First-principles data

## hexagonal ZrN (zirconium mononitride) [P6_3/mmc, no. 194]
GGA-PBEsol results
density of states within about 0.2 eV of the Fermi level: 0.343 states/eV per atom
mean Fermi velocity: 5.702 10⁵ m/s

## trigonal WNbSe2Te2 [P3m1, no. 156], biaxially strained by +1.5% in the (0001) plane
r2SCAN+rVV10 results
density of states within about 0.2 eV of the Fermi level: 0.528 states/eV per atom